DFT results

Crystal, Symmetry, System, Functional, Remark, Result
SnVO3(PO4), P-1, (001)-oriented surface, band alignment in G0W0 (on r²SCAN's bands), about 0.9 eV more on a face of like energy, E_vac − E_VBM at the G0W0 level 10.11 eV; electron affinity χ of the lowest-energy surface from G_0W_0 3.91 eV
cadmium diphosphide, Pna21, (100)-oriented surface, band alignment in G0W0 (on r²SCAN's bands), -, E_vac − E_VBM at the G0W0 level 5.45 eV; electron affinity χ of the lowest-energy surface from G_0W_0 3.30 eV
LiTlO2, I41/amd, "(100)-oriented surface, against: TiO2", band alignment in G0W0 (on r²SCAN's bands), about 0.5 eV more on a face of like energy, "E_vac − E_VBM at the G0W0 level 6.00 eV; G0W0 electron affinity 4.67 eV; G0W0 valence band offset (hole barrier) from rutile TiO2 -2.18 eV; G0W0 quasiparticle barrier height min(Φ_e, Φ_h) from TiO2 (rutile) -2.18 eV"
Bi2OF4, Cmcm, (010)-oriented surface, band alignment in G0W0 (on r²SCAN's bands), the crystal distorts in a learned potential, E_vac − E_VBM at the G0W0 level 9.28 eV; electron affinity χ of the lowest-energy surface from G_0W_0 5.07 eV
Ba2MgO3, C2/c, (001) surface, band alignment in G0W0 (on r²SCAN's bands), -, E_vac − E_VBM at the G0W0 level 6.01 eV; G0W0 electron affinity 0.26 eV
LiGeSe2, P21/c, "(100)-oriented surface, against: water", band alignment in G0W0 (on r²SCAN's bands), about 1.4 eV more on a face of like energy, E_vac − E_VBM at the G0W0 level 6.22 eV; G0W0 electron affinity 3.49 eV; depth of the G₀W₀ valence band maximum below the water oxidation level at pH 7 0.97 eV
LiGaAlSbO6, Pna21, (010)-oriented surface, "G0W0@r²SCAN, with the vacuum from r²SCAN", -, E_vac − E_VBM at the G0W0 level 9.53 eV; G0W0 electron affinity 4.26 eV
AlGeAsO6, P42nm, (100)-oriented surface, band alignment in G0W0 (on r²SCAN's bands), -, E_vac − E_VBM at the G0W0 level 10.19 eV; electron affinity χ of the lowest-energy surface from G_0W_0 5.33 eV